HSE run on 4H-carborundum (P6_3mc), titanium interstitial migration, charge state +2, unpaired electrons: 2 finished: Em in the (0 0 1) plane = 3.03 eV
CCSD(T) embedded in RPA+ run on indium monophosphide, copper interstitial migration, charge state +1 finished: migration energy Em for 3D transport = 0.74 eV
r²SCAN run on orthorhombic yttrium(III) fluoride, boron interstitial migration, charge state -1, unpaired electrons: 2 (remark: In HSE06 the form with 0 unpaired electrons is 0.13 eV lower, and its own barrier is 1.29 eV; this method missed its lab check) finished: Em in the (1 0 0) plane = 1.22 eV
HSE run on elemental silicon, nickel interstitial migration, charge state 0 finished: migration barrier for 3D percolation = 0.14 eV
r²SCAN run on magnesium monoxide, palladium interstitial migration, charge state +2 finished: migration barrier for 3D percolation = 1.11 eV
RPA+ on r²SCAN's orbitals run on bixbyite yttrium sesquioxide, oxygen-vacancy-assisted migration of oxygen-site chlorine, charge state +3 (remark: this method missed its lab check) finished: migration energy Em for 3D transport = 1.87 eV
r²SCAN run on corundum aluminum(III) oxide (R-3c), aluminum-vacancy-assisted migration of aluminum-site hafnium, charge state -2 finished: Em in the (0 0 1) plane = 2.53 eV, highest saddle-point energy for solute jumps = 2.34 eV, upper bound on the 3D migration barrier = 2.72 eV
r²SCAN run on polar orthorhombic hafnium(IV) oxide, vanadium interstitial migration, charge state +2, unpaired electrons: 3 (remark: r2SCAN's barrier changed by +0.32 eV from the smaller supercell to the larger, so it may not be converged in the cell's size; this method missed its lab check) finished: ΔEm ([0 0 1] direction) = 2.95 eV
RPA+ on HSE06's orbitals run on ZnSe, Sb migration by the interstitial mechanism, zinc-blende, charge +1 (remark: this method missed its lab check) finished: migration energy Em for 3D transport = 0.71 eV
HSE run on zircon-type ZrSiO4 (I4_1/amd), antimony interstitial migration, charge state +3 finished: barrier to migration in the [0 0 1] direction = 1.90 eV
RPA+ on HSE06's orbitals run on zircon-type hafnium(IV) silicate, chlorine interstitial migration, charge state -1 (remark: In r2SCAN a form with the displaced host atom further from the guest, or the host further rearranged, lies up to 0.6 eV below the lowest compact form; this method missed its lab check) finished: ΔEm ([0 0 1] direction) = 0.07 eV
HSE run on Si2N2O (Cmc21), Sb migration by the interstitial mechanism, orthorhombic, charge -1 finished: barrier to migration in the [0 0 1] direction = 0.75 eV
r²SCAN run on β-gallium sesquioxide (C2/m), nickel interstitial migration, charge state +1, unpaired electrons: 1 finished: barrier to migration in the [0 1 0] direction = 0.08 eV, upper bound to the energy barrier for 2D migration in the (2 0 -1) plane = 1.36 eV, upper bound on the 3D migration barrier = 1.66 eV
r²SCAN on a learned potential's paths run on La3 O6 Y1 (R-3), oxygen interstitial migration, ion charge: -2, path: the easiest finished: Em = 1.12 eV
r²SCAN on a learned potential's paths run on Ag2B2SeS3 (C2), Ag migration by the vacancy mechanism, charge: 1, path: the easiest finished: Em = 0.27 eV
RPA+ on r²SCAN's orbitals run on monoclinic zirconium(IV) oxide, zirconium-vacancy-assisted migration of zirconium-site scandium, charge state -5 (remark: The guest and the vacancy have formal charges of one sign, so they may repel, and be kept together only by the definition; this method missed its lab check) finished: ΔEm ([0 0 1] direction) = 2.44 eV
r²SCAN run on bulk 2H-moly disulfide (P6_3/mmc), cobalt interstitial migration, charge state 0, unpaired electrons: 1 finished: Em in the (0 0 1) plane = 0.95 eV
r²SCAN on a learned potential's paths run on distrontium stannate (Cmce), strontium vacancy hopping, ion charge: 2, path: the easiest finished: Em = 1.16 eV
r²SCAN on a learned potential's paths run on wolframite-type scandium orthotantalate, oxygen vacancy hopping, ion charge: -2, path: the easiest finished: Em = 1.18 eV
r²SCAN run on tetragonal tin(II) oxide (P4/nmm), chromium interstitial migration, charge state +1, unpaired electrons: 3 (remark: If the spin changes on the way, to 5 unpaired electrons, the barrier in r2SCAN could be as low as 1.24 eV; If the spin changes on the way, to 5 unpaired electrons, the barrier in HSE06 could be as low as 1.06 eV) finished: Em in the (0 0 1) plane = 1.86 eV
r²SCAN on a learned potential's paths run on Li4 Nb1 O12 Ta3 (R3), lithium interstitial migration, ion charge: 1, path: the easiest finished: Em = 0.78 eV
CCSD(T) embedded in RPA+ run on rutile germanium(IV) oxide, aluminum interstitial migration, charge state +3 (remark: this method missed its lab check) finished: ΔEm ([0 0 1] direction) = 0.52 eV
r²SCAN run on rocksalt potassium bromide, potassium vacancy hopping, charge state -1 finished: activation energy for one nearest-neighbor hop (4.67 Å) = 0.64 eV
r²SCAN run on C, Fe migration by the interstitial mechanism, diamond-cubic, charge 0, unpaired electrons: 2 finished: migration energy Em for 3D transport = 1.11 eV